M06-2X run on MgB2GeN4 (I-42m) finished: theoretical minimum direct band gap = 7.301 eV